Task: estimate the r²SCAN result for Cl at the Σ3 (111)[1-10] symmetric tilt grain boundary (coherent twin) in fcc Rh (substituting for Rh, 5.33 solute atoms per nm²).
Answer: minimum Cl-Rh distance 2.27 Å, Cl solute Bader net charge -0.38 e and extra boundary-normal displacement of the grains compared with the clean boundary (positive = expansion) 0.16 Å

Task: estimate the r²SCAN+rVV10 result for the etch step (*O)2Si(OH)2 + H2O(g) + H2O(g) → (*O)Si(OH)3 + *OH + H2O(g) (H2O breaking the Si-O back bond, with a second H2O as the proton's relay; once the site has reacted with 1 H2O) on amorphous SiO₂ with a free OH density of 1.4 nm⁻² (at the Si that starts bonded to O at 1.61, O at 1.63, O at 1.63 and O at 1.64 Å, whose 1.61 Å bond breaks, 1.45 nm² cell) (remark: one patch of a glass that a learned potential made; one site of one small amorphous model; the surface is metastable, as it has a lower form).
Answer: change in perpendicular dipole moment per cell from the starting surface to the end of the step (positive towards the vacuum, any evolved gas removed) -0.34 e Å

Task: estimate the optB88-vdW//rev-vdW-DF2 result for Zn(C₂H₅)₂F* → Zn(C₂H₅)₂* + F* on W(110) (remark: this method puts whole depositions too far uphill; an adsorbate has partly split).
Answer: surface reaction energy ΔE, each adsorbate in its own cell -0.18 eV

Q: What does ωB97M-V//ωB97X-D3(BJ) give for the gas-phase dissociation Mo(NtBu)(NMe2)2⁺ → Mo(NtBu)(NMe2) + NMe2⁺ (rearranged) (remark: not checked against measurements)?
A: The 0 K dissociation energy is 3.19 eV.

Task: estimate the PBE0-D3(BJ)//ωB97X-D3(BJ) result for the gas-phase oxidative addition Rh(hfac)(CO)₂ + SiH₂Cl₂ → RhH(SiHCl₂)(hfac)(CO)₂, hfac = 1,1,1,5,5,5-hexafluoropentane-2,4-dionate (hfac: hexafluoroacetylacetonate) (remark: the same calculation in ωB97M-V missed its lab check on activation energies).
Answer: singlet TS enthalpy relative to isolated reactants (T = 298 K) 42.9 kJ/mol

Q: What does r²SCAN give for an O atom (bonded to 1 Ga and 2 Zn; to 1 Ga and 3 Zn without the defect; 2.81 Å from the defect) at an O vacancy holding one H (charge +1; as H on metal; the missing O was bonded to 1 Ga and 2 Zn; nearest metals Zn at 1.7 Å, Zn at 1.8 Å, Ga at 2.9 Å, Zn at 3.0 Å and Zn at 3.5 Å) in amorphous Ga-Zn oxide (Ga:Zn = 1:5) (remark: not checked against measurements; a learned potential made the glass; without the cell's charged background, about 0.2 eV higher per unit of positive charge; with the core hole its sign may differ)?
A: The initial-state O 1s core-level shift (CLS) from the mean O binding energy in the defect-free film is -0.09 eV and the initial-state O 1s core-level binding energy shift relative to the same atom in the defect-free structure is -0.33 eV.

Task: estimate the r²SCAN result for interfacial Pt in the Cu(111)/Ti-TiN(111) coincidence interface (Ti-terminated TiN) (substituting on the most open Cu site, one solute atom per 0.66 nm², matched at 4:3 surface cells, rotated by 30°, TiN strained by -2.4% and -2.4%) (remark: not checked against measurements; an idealized interface, with no sites tried inside the TiN).
Answer: E_seg relative to a substitutional site in bulk Cu (negative if bound) -0.48 eV

Task: estimate the optB88-vdW//rev-vdW-DF2 result for CH₃CH(CH₃)O(ads) → CH₃CHCH₃(ads) + O(ads) on C54-TiSi₂(131) (Si/Ti termination, a < b < c) (remark: not checked against measurements).
Answer: surface reaction energy ΔE, each adsorbate in its own cell -0.90 eV

Q: What does PBEsol on rescaled r²SCAN geometries give for a N interstitial (Nᵢ) in cubic titanium carbide (TiC) [No. 225] (N takes a site of C and pushes that atom out, under 1 bar each of NH3 and H2, if no compound forms) (remark: not checked against measurements; the lowest interstitial has a host atom off its site, which may take a high barrier to reach; in the undisturbed crystal it would dissolve less, bind to vacancies much more strongly and perhaps move faster)?
A: The log₁₀ solubility of N (N/host atomic ratio) at 100 °C is -19.4, the log₁₀ solubility of N (N/host atomic ratio) at 400 °C is -9.7 and the log₁₀ solubility of N (N/host atomic ratio) at 800 °C is -5.0.

Task: estimate the optB88-vdW//rev-vdW-DF2 result for Al(C2H5)3 adsorbed on Al/Sc-terminated Al3Sc(111) precovered with 5.2 I per nm² (1.16 nm² cell) (remark: the same calculation in rev-vdW-DF2 missed its lab check on clean surfaces).
Answer: surface binding energy of the adsorbate, E_b (negative if bound) -0.93 eV

Q: What does HSE give for a complex of a substitutional N impurity at the C site and a substitutional Cl impurity at the C site (N_{C}–Cl_{C}) in 4H-silicon carbide (4H polytype, charge +1, spin 1/2, on the hexagonal site of C and the hexagonal site of C, about C1 symmetry, nucleus: Cl with 3 Si at 2.21 to 2.43 Å, part of the defect, 2.43 Å from the atom with the most spin) (remark: the isotropic part lacks core polarization; in a test radical the isotropic part was over 25% off the all-electron value)?
A: The ³⁵Cl isotropic HFCC is 49.7 MHz and the A_aniso(³⁵Cl) (A∥ = A_iso + 2A_aniso) is 2.00 MHz.

Q: What does harmonic transition-state theory on rev-vdW-DF2 give for Si₃H₈* → SiH₃SiH₂SiH₂* + H* over Si-terminated TaSi₂(101̄2) in the presence of 3.9 N(CH₃)₂ per nm² (1.53 nm² cell) (remark: this method missed its lab check on clean surfaces' barriers; the surface itself rearranges; the layer rearranges into a higher form than its reference, and a lower one may exist; any barrier to entering the layer is left out)?
A: The log10(s_r) at 300 °C, with s_r the reactive sticking coefficient without blocking by the layer is -6.7.

Task: estimate the r²SCAN result for a N interstitial (Nᵢ) in HZO (HfZrO₄) [No. 7] (net spin 0 μB at charge +3 and 1 μB at charge +2, in a metastable form at charge +2) (remark: from an extrapolated curve; such values missed their lab check).
Answer: reorganisation energy λ for q = +2, starting at the q = +3 equilibrium geometry 4.24 eV

Q: What does harmonic transition-state theory on r²SCAN+rVV10//rev-vdW-DF2 give for the reaction Ru(C6H6)(chd)* → Ru(cyclo[CCHCHCHCHCH])(chd)* + H* on Ru(10-15) precovered with 11.8 H per nm² (1.69 nm² cell, chd: 1,3-cyclohexadiene) (remark: the same calculation in rev-vdW-DF2 missed its lab check on clean surfaces' barriers; may be too fast, as any rise to the separated fragments isn't counted)?
A: The log10(s_r) at 300 °C, with s_r the reactive sticking coefficient without blocking by the layer is 0.0.

Task: estimate the BEEF-vdW on rev-vdW-DF2 geometries result for an ordered monolayer of the sulfonic acid C10H5F17O3S (R-SO3H → RSO3* + ½ H2, R = 1H,1H,2H,2H-perfluorodecyl) on bare Ag(111) substrate (2.78 molecules per nm², 1 per cell) (remark: not checked against measurements).
Answer: ΔE_rxn per molecule (vs uncoated surface + gas, negative if favourable) -1.50 eV and work function Φ of the uncoated substrate 4.65 eV

Task: estimate the PBE0-D3(BJ)/SMD//B3LYP-D4 result for the aqueous cleavage of the Sc-O bond of ScCl2(H2O)-OSc(OH)2(H2O) (a cluster model of Sc2O3) by HF with H3O⁺ (3 further explicit waters, etchant at 1 mol/L, its parts already together, an alternative to the lowest path found, a path on which the metal first binds the new group) (remark: this method missed its lab check; the metal has fewer neighbors than in many solids, so may react far more easily than its film; the metal may hold too few waters; ωB97M-V's barriers on metals are below measured ones; forms with a further bridge, which can be much lower, were left out).
Answer: largest free energy barrier at 25 °C measured from the reactants or any preceding minimum 49.7 kJ/mol

Q: What does PBEsol ΔSCF on r²SCAN+rVV10 geometries give for a surface Zr atom (bonded to 6 O, and to O of the adsorbate; 1.6 Å below the adsorbate-free surface's top heavy atom) beside adsorbed atomic O on hydroxylated monoclinic ZrO2(-111), with 4.5 bridging OH per nm² (coverage 0.75 per nm²) (remark: its lab check passed, but had no case like this; its calibration, in a metal, may not carry over; a bond of the surface opens; less sure for a transition metal in a compound)?
A: The Zr 3d5/2 binding energy (referenced to the vacuum level of the adsorbate-free surface, calibrated to one measured line) is 185.73 eV.

Task: estimate the r²SCAN on HSE06 geometries result for a substitutional Co impurity at the B site (Co_{B}) in cubic boron nitride (charge 0, spin 1, about Cs symmetry, nucleus: N with 3 B at 1.51 to 1.53 Å and 1 Co at 1.79 Å, 1.79 Å from the atom with the most spin) (remark: in a test radical the isotropic part was over 25% off the all-electron value).
Answer: isotropic part of the nitrogen-14 hyperfine tensor 5.18 MHz and nitrogen-14 anisotropic hyperfine parameter (A∥ − a)/2 3.30 MHz

Task: estimate the HSE result for a Pd interstitial (Pdᵢ) in paraguanajuatite (bismuth selenide) (remark: a lower state may be missing; a further charge may be stable; this method missed its lab check).
Answer: minimum stable charge q_min 0.00 e

Q: What does r²SCAN-D4/SMD//B3LYP-D4 give for W–O bond cleavage in WO₂(OH)-OWO₂OH (a cluster model of WO₃) by F⁻ in aqueous solution (1 further explicit water, etchant at 1 mol/L, a path on which the metal first binds the new group) (remark: this method missed its lab check; the change with temperature is unreliable; rough, as its top isn't a saddle; the metal has fewer neighbors than in many solids, so may react far more easily than its film; the metal may hold too few waters; with so few waters the barrier may be far off; ωB97M-V's barriers on metals are below measured ones; forms with a further bridge, which can be much lower, were left out)?
A: The log10 of the Eyring rate constant per bond (s⁻¹) at 80 °C and 1 M etchant is 7.7.

Task: estimate the collision-limit rate theory on PBE0-D3(BJ)//ωB97X-D3(BJ) result for the gas-phase reaction TiH₂Cl₂ + H₂ → TiH₃Cl + HCl (remark: the same calculation in ωB97M-V missed its lab check on rates; no saddle was found, and the real rate may be far lower).
Answer: upper-bound log₁₀[k_∞(100 °C)/(cm³ molec⁻¹ s⁻¹)] -35.9, upper-bound log₁₀[k_∞(200 °C)/(cm³ molec⁻¹ s⁻¹)] -30.0, upper-bound log₁₀[k_∞(300 °C)/(cm³ molec⁻¹ s⁻¹)] -26.2 and upper-bound log₁₀[k_∞(400 °C)/(cm³ molec⁻¹ s⁻¹)] -23.5

Q: What does harmonic transition-state theory on RPBE//rev-vdW-DF2 give for SiH₃CH₃(a) → SiH₂CH₃(a) + H(a) on Si-terminated Mo₃Si(110) predosed to a coverage of 7.4 Br atoms/nm² (1.35 nm² cell) (remark: the layer rearranges into a higher form than its reference, and a lower one may exist; the reactant is unbound in this method, so this means little)?
A: The decadic logarithm of the forward rate coefficient in s⁻¹ at 200 °C is -8.1, the decadic logarithm of the forward rate coefficient in s⁻¹ at 300 °C is -4.8 and the decadic logarithm of the forward rate coefficient in s⁻¹ at 400 °C is -2.5.

Q: What does rev-vdW-DF2 give for Co(CH3CH(CH3)NC(CH2)NCH(CH3)CH3)(iPr-amd) adsorbed on Co/Si-terminated CoSi2(110) (iPr-amd: N,N'-diisopropylacetamidinate)?
A: The maximum Co-N bond length within the adsorbate is 2.13 Å.

Q: What does HSE give for an Au interstitial (Auᵢ) in tellurobismuthite (bismuth telluride) (remark: a charge may not be stable; a lower state may be missing; a further charge may be stable; this method missed its lab check)?
A: The minimum stable charge q_min is -1 e.

Task: estimate the r²SCAN+rVV10 result for the band of the bend of GeH bonded to B and two Ge (mixed with the rock of BH2 bonded to two Ge; the higher in wavenumber of 2 such; one mode per cell) at the reacting site after the step BH3(g) → BH2* + H* (at the two atoms of one dimer (bare Ge and bare Ge)) on pristine Ge(001)(2×1) (2.6 nm² cell) (remark: not checked against measurements; other bonds also changed, which the equation doesn't show; the product may have lower forms).
Answer: infrared band strength per cell for out-of-plane polarisation 0.0 km/mol

Q: What does r²SCAN with a full core hole give for an O atom (neighbours Ga at 1.84 Å (which has 4 O), Ga at 1.88 Å (5 O), Zn at 1.97 Å (4 O)) in a-Ga-Zn-O (cation ratio Ga:Zn = 2:1) (defect-free, quenched sample 2, 1 eV broadening, energy scale calibrated to ZnO's measured peak) (remark: not checked against measurements; a learned potential made the glass)?
A: The O K-edge absorption cross section at the 1st of 2 peaks is 1.05 Mb and the O K-edge absorption cross section at the 2nd of 2 peaks is 0.39 Mb.

Task: estimate the result of a mean-field microkinetic model on r²SCAN+rVV10//rev-vdW-DF2 (worse than guessing on published processes) for thermal ALD of ZrSi₂ on Si-terminated ZrSi₂(021) (setting with c < a < b) by sequential exposure to ZrI₄ and then Si₃H₈ (doses: 10 Pa for 2 s then 100 Pa for 10 s, with 5 s purges) (remark: this model missed its lab check; some by-products' volatility is assumed; no growth of ZrSi2; that may be false, as this functional puts deposition too far uphill).
Answer: net Si GPC at 400 °C 0.13 atoms/nm² and net Zr GPC at 400 °C 0.066 atoms/nm²

Q: What does r²SCAN ΔSCF give for an O atom (neighbours Ga at 1.85 Å (which has 4 O), Ga at 1.92 Å (4 O), Ga at 1.97 Å (4 O); 1.42 Å from the defect) at an O vacancy (charge +2; the missing O was bonded to 3 Ga; nearest metals Ga at 2.0 Å, Ga at 2.2 Å, Ga at 2.2 Å, Ga at 3.1 Å and Ga at 3.6 Å) in a-Ga-Zn-O (cation ratio Ga:Zn = 5:1) (remark: not checked against measurements; a learned potential made the glass; without the cell's charged background, about 0.2 eV higher per unit of positive charge)?
A: The O 1s core-level binding energy shift relative to the O average in the defect-free film is 0.83 eV.

Q: What does RPBE//rev-vdW-DF2 give for the reaction N(CH3)2* → CH3NCH2* + H* on Al-terminated Al3Ti(110) precovered with 11.4 C per nm² (1.4 nm² cell) (remark: not checked against measurements; the surface itself rearranges; an adsorbed state may be short-lived; may include a further rebuilding of the surface)?
A: The surface reaction energy ΔE, each adsorbate in its own cell is 0.61 eV.

Q: What does r²SCAN+rVV10 with HSE06 band edges give for Bi on Se's site in Ge4Se3S [P-1] (an ordered alloy, on the 2i site with 3 Ge neighbours at a mean 2.57 Å) (remark: spin-orbit coupling matters here, and is left out; this method missed its lab check)?
A: The (-1/0) level relative to the valence band maximum is 0.32 eV and the (-1/0) level's depth below the conduction band minimum is 1.14 eV.

Task: estimate the HISS + transition-state theory with a kT/h prefactor result for a normal Si-N bond near the interface of a nitrided SiO₂ layer on the polar faces of 4H-SiC (1.6 Å into the amorphous SiO2 from interface 1, the Si face, (0001), of 4H-SiC against nitrided SiO2, total charge 0, reaction: Si-N + H2 → Si-H + H-N) (remark: one path at one site in one model; may include a change elsewhere in the stack; not checked against measurements).
Answer: base-10 logarithm of the zero-point-corrected forward rate in s⁻¹ at 125 °C -17.6, base-10 logarithm of the zero-point-corrected forward rate in s⁻¹ at 400 °C -4.9, log10(k_reverse [s⁻¹]) at 125 °C, incl. ZPE -4.7 and log10(k_reverse [s⁻¹]) at 400 °C, incl. ZPE 2.7

Task: estimate the r²SCAN result for an O atom (bonded to 3 In and 1 Ga; 3.88 Å from the defect) at an O vacancy holding two H (charge 0; as two H on metals; the missing O was bonded to 4 In; nearest metals In at 2.2 Å, In at 2.2 Å, In at 2.2 Å, In at 2.4 Å and In at 3.7 Å) in a-In-Ga-O (cation ratio In:Ga = 3:1) (remark: not checked against measurements; a learned potential made the glass; with the core hole its sign may differ).
Answer: initial-state O 1s core-level shift (CLS) from the mean O binding energy in the defect-free film 0.50 eV and initial-state O 1s core-level binding energy shift relative to the same atom in the defect-free structure 0.03 eV